Computed values

* ordered Mo0.75W0.25Se3 in P4, no. 75: r2SCAN+rVV10 (remark: doubtful: it includes the strain energy of another functional's geometry) ΔE_mix vs. P4/ncc WSe3 and P4/ncc MoSe3 -0.431 meV per atom